Simulation summary

formula & system & method & remark & result \\
\hline
surface reaction Mo(CO)2_ads → Mo(CO)_ads + CO_ads on Mo(110) with a C precoverage of 11.6 × 10¹⁴ atoms/cm² & cell cross-section 1.12 nm^2 & RPBE//rev-vdW-DF2 & the surface itself rearranges; the layer rearranges into a lower form than its reference; the layer has a lower arrangement that the search missed; counts from the reactant's rearranged layer; the search may have missed a lower arrangement of the layer; may include a further rebuilding of the surface & Ea from the adsorbed reactant 1.30 eV; reverse Ea relative to isolated adsorbed products 1.01 eV \\
reaction Rh(EtCp)(cod)* → Rh(cyclo[CCH2CH2CHCHCH2CH2CH])(EtCp)* + H* on Rh(211) precovered with 11.2 H per nm² & 1.78 nm² cell, cod: 1,5-cyclooctadiene & rev-vdW-DF2 & this method missed its lab check on clean surfaces' barriers; an adsorbate's ring lies on the surface, and has nearly left its metal; the barrier may be too high, as the path starts above the reactants' lowest state & Ea from the adsorbed reactant 0.73 eV \\